When C at the symmetric Σ11 (332)[1-10] tilt GB in face-centered cubic Cu (solute coverage of 0.83 nm⁻²) is calculated with r2SCAN meta-GGA (remark: this method missed its lab check), the impurity segregation energy at its preferred segregation site, relative to its preferred site in bulk copper (negative if bound) is -0.93 eV.